First-principles data

Pd3Cu (space group I4/mmm), neutral point defect Pd_Cu, 32-atom host supercell, Pd-rich regime by PET-MAD-S 1.6 (machine-learned potential) → defect formation energy 0.01 eV
LaPd2Sb2 (space group P4/nmm), point defect Ca_La, 1 out of 6 by LDA → energy of substitution 0.89 eV
Pd3Li (space group Pm-3m), (111) surface plane, 6.7 Å thick by r2SCAN → density of electronic states g(E) within roughly 0.2 eV on either side of the Fermi level 1.067 states/eV per atom
delta-TiN, point defect O_N, dopant: O, 6.25% by PBE → density of electronic states g(E) within roughly 0.4 eV on either side of the Fermi level 0.421 states/eV per atom
delta′-Ti2N, point defect H_N, 1 out of 10 by LDA (remark: doubtful: it includes the strain energy of another functional's geometry) → energy of substitution 4.40 eV
RbTlTe (space group Pnma) by PBEsol → formation enthalpy -0.61 eV atom⁻¹
InGaNAs (space group P3m1), (11-20) surface plane, 7.1 Å thick by PBE → ionization potential (IP) 4.52 eV
zinc-blende AlP (space group F-43m) by r2SCAN → calculated electronic band gap 1.94 eV [measured: band gap 2.5 eV (300 K)]
TeSe (space group P4/mmm) by LDA (VWN) (remark: doubtful: it includes the strain energy of another functional's geometry) → mixing enthalpy (reference states: Te and Se, both in space group Cmmm) -0.296 meV atom⁻¹
Hg2GeO4 (space group Fddd), freestanding sheet, thickness of 2 layers by PBE+D3(BJ) (remark: doubtful) → cleavage energy 0.69 J m-2
ordered Hf0.5Ti0.5Ge0.5Si1.5, (100) surface slab, approximately 9 Å thick, indexed in the ordered unit cell, with Sn on the outermost Ge sites by LDA → density of electronic states g(E) within roughly 0.2 eV on either side of the Fermi level 0.564 states/eV per atom
C40 VSi2 (space group P6222), (0001) surface, 6.3 Å film by PBEsol → net spin moment 0.26 μ_B/atom